Mg₃SSe₂(010) surface (Cc) (18.6 Å thick film) was studied in N12-SX, where its ionization energy equals 6.68 eV.